{"compound": "monoclinic Au2ScRuO6", "space_group": "C2, #5", "method": "r²SCAN", "volume [Å3/atom]": 12.4}